DFT results

| crystal | symmetry | functional | remark | energy of mixing from CdF2 and BaF2 in the Fm-3m structure [meV/atom] |
|---|---|---|---|---|
| tetragonal BaCdF4 | P4/mmm | PET-OMAD-S (machine-learned potential) | doubtful: the cell and its end members may not have kept one structure | 64.61 |